At the r2SCAN on HSE06 geometries level, Sc on Si's site next to interstitial F in 4H-SiC (space group P63mc) (4H polytype, charge -1, spin 1/2, on the quasi-cubic site of Si, about C1 symmetry, nucleus: Si with 1 F at 1.88 Å and 4 C at 1.89 to 1.97 Å, 1.92 Å from the atom with the most spin) (remark: this charge is never the stable one) shows a net spin within the atom's Voronoi cell of -0.002 electrons.

At the r2SCAN on HSE06 geometries level, zirconium replacing hafnium neighboring silicon replacing hafnium in monoclinic HfO2 (space group P21/c, monoclinic) (charge +1, spin 1/2, about C1 symmetry, nucleus: Si with 5 O at 1.70 to 1.89 Å, part of the defect, 2.76 Å from the atom with the most spin) shows a net spin within the atom's Voronoi cell of -0.007 electrons.

At the DD-PBE0 on HSE06 geometries level, tantalum replacing hafnium in ordered Hf0.5Zr0.5O2 (space group Pc, monoclinic) (polar orthorhombic phase, Hf and Zr in alternate (001) planes, charge -1, spin 1, about C1 symmetry, nucleus: Ta with 7 O at 2.11 to 2.30 Å, part of the defect and with the most spin) shows a net spin within the atom's Voronoi cell of 1.240 electrons.

According to DD-PBE0 on HSE06 geometries, Zn on Si's site next to interstitial Co in diamond cubic Si (space group Fd-3m) (charge -1, spin 1, about C3v symmetry, nucleus: Si with 4 Si at 2.36 to 2.39 Å and 1 Co at 2.78 Å, 2.78 Å from the atom with the most spin, mean of 3 alike) has a net spin within the atom's Voronoi cell of -0.001 electrons.